gas-phase dissociative ionization e⁻ + SiBr(NMe2)3 → SiBr(NMe2)2⁺ + NMe2 + 2 e⁻ by PBE0-D3(BJ)//ωB97X-D3(BJ) (remark: not checked against measurements) => minimum energy thermochemically required for the reaction at 0 K 9.80 eV
the gas-phase dissociative electron attachment e⁻ + SbFBr2 → SbFBr⁻ + Br by B2GP-PLYP-D3(BJ)//ωB97X-D3(BJ) (remark: not checked against measurements; a ground state's spin is unsure) => minimum energy thermochemically required for the reaction at 0 K 1.22 eV
electron-impact dissociative attachment of WO₂ gas forming WO and O⁻ by B2GP-PLYP-D3(BJ)//ωB97X-D3(BJ) (remark: not checked against measurements; a ground state's spin is unsure) => minimum energy thermochemically required for the reaction at 0 K 5.51 eV
gas-phase dissociative electron attachment e⁻ + Ta(NtBu)H2 → Ta(NtBu)H + H⁻ by r2SCAN-D4//ωB97X-D3(BJ) (remark: not checked against measurements; a ground state's spin is unsure; lacks the spin-orbit correction) => minimum energy thermochemically required for the reaction at 0 K 2.63 eV
dissociative electron attachment to gas-phase AlH₂(vinyl) yielding AlH₂⁻ and neutral C₂H₃ by ωB97M-V//ωB97X-D3(BJ) (remark: not checked against measurements) => minimum energy thermochemically required for the reaction at 0 K 2.86 eV
gas-phase dissociative electron attachment e⁻ + MgCp(SH) → MgCp⁻ + SH by r2SCAN-D4//ωB97X-D3(BJ) (remark: not checked against measurements) => minimum energy thermochemically required for the reaction at 0 K 2.80 eV
gas-phase dissociative attachment (e + InCl₂(OSiH₃) → SiH₃O⁻ + InCl₂) by ωB97M-V//ωB97X-D3(BJ) (remark: not checked against measurements) => minimum energy thermochemically required for the reaction at 0 K 0.48 eV
gas-phase dissociative ionization e⁻ + GeMeI2 → GeI2⁺ + CH3 + 2 e⁻ by CCSD(T)//ωB97X-D3(BJ) (remark: not checked against measurements) => minimum energy thermochemically required for the reaction at 0 K 10.35 eV
gas-phase electron–MoF₅(NH₂) collision process yielding the MoF₄(NH₂)⁺ fragment ion, a neutral F atom and 2 free electrons by PBE0-D3(BJ)//ωB97X-D3(BJ) (remark: not checked against measurements) => minimum energy thermochemically required for the reaction at 0 K 12.53 eV
gas-phase dissociative ionization e⁻ + SiPhF2 → SiF2 + Ph⁺ + 2 e⁻ by PBE0-D3(BJ)//ωB97X-D3(BJ) (remark: not checked against measurements) => minimum energy thermochemically required for the reaction at 0 K 10.56 eV
gas-phase dissociative ionization e⁻ + SiMe2(NEt2) → SiMe2⁺ + NEt2 + 2 e⁻ by B2GP-PLYP-D3(BJ)//ωB97X-D3(BJ) (remark: not checked against measurements) => minimum energy thermochemically required for the reaction at 0 K 10.58 eV
gas-phase dissociative ionization e⁻ + InMe(PH3) → In(PH3) + CH3⁺ + 2 e⁻ by r2SCAN-D4//ωB97X-D3(BJ) (remark: not checked against measurements) => minimum energy thermochemically required for the reaction at 0 K 12.14 eV